Calculated properties

## VCl3 (#148)
r2SCAN+rVV10 results
volume magnetization μ0M: 0.25 T
ferromagnetic stabilization energy relative to the lowest competing magnetic order: 3 meV per magnetic atom